First-principles data

dehydrated a-SiO$_{2}$ (1.4 free OH nm⁻², strained and exposed Si), SiH4 adsorbed, 1.45 nm² cell, gas at 10 Pa by transition-state theory on optB88-vdW//r²SCAN+rVV10 (remark: not checked against measurements; one patch of a glass that a learned potential made; the slab has a lower form) → log10 of the equilibrium fractional coverage by the intact molecule, ignoring reactions (250 °C) -6.3